Computed values

rhombohedral YOF (space group #166), element: F by DFT (PBEsol) → site-averaged ¹⁹F isotropic magnetic shielding 206 ppm, σ(¹⁹F) spread between sites 0 ppm
BaKrF8 (space group P422), element: F by r2SCAN-L → site-averaged ¹⁹F isotropic magnetic shielding -775 ppm, σ(¹⁹F) spread between sites 0 ppm
tetragonal BaPdF₄ (space group #140), element: F by r2SCAN-L → site-averaged ¹⁹F isotropic magnetic shielding 539 ppm, σ(¹⁹F) spread between sites 0 ppm